With r²SCAN, we obtain for Y2Pd2Sn (Cmmm) a states at the Fermi level of 0.44 per eV per atom. Calculations on Sr6Rh2Pd (P-31m) with r²SCAN yield a states at the Fermi level of 0.45 per eV per atom.